Na2PdH4 (No. 123) was studied in r2SCAN+rVV10, where its formation energy from the elements equals -0.31 eV per atom.

Within Boltzmann equation in r2SCAN+rVV10, ZnGa4P4S (R3m) is found to have a ratio of largest to smallest principal lattice thermal conductivity at 300 K from the phonon Boltzmann equation at the r²SCAN level of 1.38, a minimum over directions of the lattice thermal conductivity κl at 300 K from r2SCAN Boltzmann transport of 26.12 W/m-K, an average phonon linewidth-to-frequency ratio at 300 K from the Boltzmann transport equation with r2SCAN of 0.85 % and an isotropically averaged lattice contribution to the thermal conductivity at 300 K (vdW-corrected r2SCAN) of 32.8 W/m-K.

strontium nickelate (No. 12) (temperature: 600, bands: hse06, carriers: electrons, doping: 19) was studied in AMSET without the carriers' screening of phonons (r2SCAN's bands fitted to HSE06's, with spin-orbit coupling), where its AMSET electron drift mobility at T = 600 K equals 2 cm² V⁻¹ s⁻¹, its AMSET electron mobility along the second-best axis at 600 K equals 2 cm² V⁻¹ s⁻¹, its POP share of the total electron scattering rate at 600 K (pure crystal) equals 99 %, its intrinsic electron–polar-phonon scattering rate at 600 K equals 334.9 per ps, its AMSET-calculated mobility at 600 K for an electron concentration of 10¹⁹ cm⁻³ equals 2 cm² V⁻¹ s⁻¹ and its AMSET n-type conductivity at 600 K for n = 10¹⁹ cm⁻³ equals 3 S/cm.

CdZnTeS (No. 9) was studied in r²SCAN, where its lattice contribution to the thermal conductivity along a at 300 K (Boltzmann transport, r2SCAN functional) equals 6.18 W/m-K, its r2SCAN lattice thermal conductivity κL in the b direction at 300 K from the phonon Boltzmann equation equals 5.91 W/m-K, its c-axis lattice thermal conductivity at 300 K from the Boltzmann transport equation with r2SCAN equals 6.27 W/m-K, its phonon mean free path at 50% cumulative lattice thermal conductivity at 300 K (BTE, r2SCAN) equals 153.2 nm, its average lattice thermal conductivity κL at 300 K without isotope scattering (Boltzmann transport equation, r2SCAN) equals 6.34 W/m-K and its four-phonon contribution to the total scattering rate of heat-carrying phonons at 300 K (BTE, r2SCAN) equals 17.3 %.

Li5Pt2Ge4 (No. 164) was studied in r²SCAN, where its calculated energy gap equals 0.00 eV.

Within r²SCAN, MgTaOsGa (No. 216) is found to have an atomic volume of 15.4 Å³/atom.

The (211) surface of Nb2ReB2 (P4/mbm) was studied in GGA-PBEsol, where its specific surface energy equals 3.42 J m⁻².

Cu4Co3AlO8 (P2/m) was studied in r2SCAN+U with the gap of HSE06, with independent particles, where its extinction coefficient κ of the film at a wavelength of 248 nm equals 1.72 and its film n at 248 nm equals 2.76.

Sr2MgNiMn4O12 (No. 12) was studied in r²SCAN, where its formation energy from the elements equals -2.37 eV per atom.

Within G0W0@r2SCAN, Hf2(CN2)N2 (No. 164) is found to have an electron energy at the onset of rapid impact ionization from G0W0 of 7.2 eV, a calculated G0W0 band gap used for the impact ionization rates of 3.76 eV and a G0W0 quasiparticle lifetime of electrons 15 eV above the conduction band minimum of 0.74 fs.

lanthanum beryllate (No. 15) was studied in DD-r2SCANH with spin-orbit coupling, where its calculated energy gap equals 6.66 eV.

CsLiZrS3 (No. 63) was studied in HSEsol, where its calculated energy gap equals 2.09 eV.

Within r²SCAN, Be2AsP (P212121) is found to have a shear modulus μ of 78 GPa and a Young's modulus E of 181 GPa.

BiSb3Te6 (No. 12) was studied in r2SCAN+rVV10, where its density equals 6.65 g/cc, its energy above the convex hull of competing phases equals 1 meV/atom and its cohesive energy Ec equals 2.76 eV per atom.

CuVF5 (No. 15) was studied in r²SCAN, where its max. atomic moment equals 1.34 μ_B, its saturation magnetic polarisation Js equals 0.00 T and its energetic preference for ferromagnetism over the lowest-lying alternative ordering equals -100 meV per magnetic atom.

Within r²SCAN, the (311) surface of V6IrSi (F4132) is found to have a specific surface energy of 3.02 J m⁻².